## 4H-SeZn (10-10) surface, 10.4 Å film
r2SCAN results
mean distance to the nearest neighbour: 2.385 Å
distance between the film's outermost nuclei: 9.748 Å
shortest distance between two atoms: 2.289 Å

## PdNiGe2 (space group Pmc21), (010) surface, 5.9 Å film
LDA results
mean distance to the nearest neighbour: 2.384 Å
distance between the film's outermost nuclei: 4.657 Å
shortest distance between two atoms: 2.370 Å

## tetragonal double perovskite GaO6SbSr2 (100) surface, 5.5 Å film
r2SCAN results
mean distance to the nearest neighbour: 1.991 Å
distance between the film's outermost nuclei: 4.944 Å
shortest distance between two atoms: 1.787 Å

## rock-salt NSc (001) surface (space group Fm-3m, cubic), 6.8 Å film
PBE results
mean distance to the nearest neighbour: 2.199 Å
distance between the film's outermost nuclei: 4.416 Å
shortest distance between two atoms: 2.190 Å

## B2 RuZr (110) surface, 11.4 Å film
PBEsol results
mean distance to the nearest neighbour: 2.734 Å
distance between the film's outermost nuclei: 9.207 Å
shortest distance between two atoms: 2.636 Å

## FeB-type HfSi (001) surface (space group Pnma, orthorhombic), 5.2 Å film
PBE results
mean distance to the nearest neighbour: 2.564 Å
distance between the film's outermost nuclei: 4.256 Å
shortest distance between two atoms: 2.421 Å

## IrRu, film with its surfaces parallel to the (110) planes, about 8 Å thick ({100} on the underlying cubic axes), with Ag for the outermost Ir
PBEsol results
mean distance to the nearest neighbour: 2.615 Å
height between the outermost atoms: 6.077 Å
distance from a replaced site to the nearest atom of the rest of the film: 2.704 Å

## NiSn2Zn (11-20) surface (space group P-3m1, trigonal), 4.2 Å film
PBEsol results
mean distance to the nearest neighbour: 2.502 Å
distance between the film's outermost nuclei: 2.323 Å
shortest distance between two atoms: 2.492 Å

## Ru2PtNi (space group Cm), (010) surface, 5.3 Å film
PBEsol results
mean distance to the nearest neighbour: 2.463 Å
distance between the film's outermost nuclei: 3.966 Å
shortest distance between two atoms: 2.403 Å

## GeNiPtSi (100) surface (space group Pmn21, orthorhombic), 3.6 Å film
PBE results
mean distance to the nearest neighbour: 2.385 Å
distance between the film's outermost nuclei: 2.965 Å
shortest distance between two atoms: 2.342 Å

## BiS2 (001) surface (space group C2/m, monoclinic), 4.4 Å film
PBE results
mean distance to the nearest neighbour: 2.405 Å
distance between the film's outermost nuclei: 3.108 Å
shortest distance between two atoms: 2.106 Å

## Al4TaTi (010) surface (space group Amm2, orthorhombic), 7.9 Å film
PBE results
mean distance to the nearest neighbour: 2.727 Å
distance between the film's outermost nuclei: 6.139 Å
shortest distance between two atoms: 2.663 Å

## AlCo (100) surface (space group Pmmn, orthorhombic), 5.4 Å film
PBE results
mean distance to the nearest neighbour: 2.349 Å
distance between the film's outermost nuclei: 4.319 Å
shortest distance between two atoms: 2.238 Å

## Rb2CaHfSe4 (space group C2/m), (010) surface, 6.1 Å film
PBEsol results
mean distance to the nearest neighbour: 2.796 Å
distance between the film's outermost nuclei: 5.022 Å
shortest distance between two atoms: 2.473 Å

## SSe3Sn2 (space group Pc, monoclinic), ultrathin sheet, 2 layers
r2SCAN+D3(BJ) results
mean distance to the nearest neighbour: 2.644 Å
height between the outermost atoms: 9.369 Å
mean spacing of the layers: 6.185 Å

## GaInO3 (0001) surface (space group R-3, rhombohedral), 9.4 Å film
PBEsol results
mean distance to the nearest neighbour: 1.986 Å
distance between the film's outermost nuclei: 7.197 Å
shortest distance between two atoms: 1.907 Å

## zinc-blende BP (110) surface, 14.4 Å film
PBEsol results
mean distance to the nearest neighbour: 1.935 Å
distance between the film's outermost nuclei: 13.06 Å
shortest distance between two atoms: 1.889 Å

## AlGaN2 (11-20) surface (space group P3m1, trigonal), 9.5 Å film
PBE results
mean distance to the nearest neighbour: 1.875 Å
distance between the film's outermost nuclei: 8.056 Å
shortest distance between two atoms: 1.802 Å

## Li5Sn2 (space group R-3m), (0001) surface, 19.8 Å film
PBE results
mean distance to the nearest neighbour: 2.831 Å
distance between the film's outermost nuclei: 19.35 Å
shortest distance between two atoms: 2.778 Å

## W2Mo (space group Fmmm), (001) surface, 20.0 Å film
PBEsol results
mean distance to the nearest neighbour: 2.689 Å
distance between the film's outermost nuclei: 17.64 Å
shortest distance between two atoms: 2.648 Å

## CdPbPt (110) surface (space group F-43m, cubic), 6.9 Å film
PBEsol results
mean distance to the nearest neighbour: 2.764 Å
distance between the film's outermost nuclei: 4.872 Å
shortest distance between two atoms: 2.703 Å

## InGa2Al2As5 (space group Cm), (010) surface, 6.2 Å film
PBE results
mean distance to the nearest neighbour: 2.493 Å
distance between the film's outermost nuclei: 4.792 Å
shortest distance between two atoms: 2.451 Å

## GePtZr (110) surface (space group F-43m, cubic), 4.3 Å film
PBEsol results
mean distance to the nearest neighbour: 2.549 Å
distance between the film's outermost nuclei: 2.229 Å
shortest distance between two atoms: 2.496 Å

## O4TiV (100) surface (space group I-4m2, tetragonal), 7.5 Å film
PBE results
mean distance to the nearest neighbour: 1.838 Å
distance between the film's outermost nuclei: 6.116 Å
shortest distance between two atoms: 1.743 Å

## BiSSbTe2 (010) surface (space group Cm, monoclinic), 8.4 Å film
PBEsol results
mean distance to the nearest neighbour: 2.698 Å
distance between the film's outermost nuclei: 6.684 Å
shortest distance between two atoms: 2.419 Å

## AsGaInN (11-20) surface (space group R3m, rhombohedral), 5.7 Å film
PBE results
mean distance to the nearest neighbour: 2.102 Å
distance between the film's outermost nuclei: 4.619 Å
shortest distance between two atoms: 1.864 Å

## K5Cl3Br2 (space group C2/m), (100) surface, 19.9 Å film
r2SCAN results
mean distance to the nearest neighbour: 3.110 Å
distance between the film's outermost nuclei: 19.73 Å
shortest distance between two atoms: 2.920 Å

## CdO4Pb3 (space group P4mm, tetragonal), ultrathin sheet, 2 layers
PBE+D3(BJ) results
mean distance to the nearest neighbour: 2.308 Å
height between the outermost atoms: 15.37 Å
mean spacing of the layers: 8.938 Å

## ScInN2 (space group R-3m), (10-10) surface, 5.6 Å film
PBEsol results
mean distance to the nearest neighbour: 2.078 Å
distance between the film's outermost nuclei: 4.428 Å
shortest distance between two atoms: 1.990 Å

## MoN2W (100) surface (space group Pnnm, orthorhombic), 7.4 Å film
PBE results
mean distance to the nearest neighbour: 2.111 Å
distance between the film's outermost nuclei: 6.278 Å
shortest distance between two atoms: 2.083 Å

## orthorhombic NiGe (space group Pnma), (001) surface, 11.5 Å film
PBEsol results
mean distance to the nearest neighbour: 2.331 Å
distance between the film's outermost nuclei: 10.19 Å
shortest distance between two atoms: 2.318 Å

## ZnSiN2 (space group R-3m), (11-20) surface, 5.6 Å film
PBEsol results
mean distance to the nearest neighbour: 1.828 Å
distance between the film's outermost nuclei: 4.554 Å
shortest distance between two atoms: 1.731 Å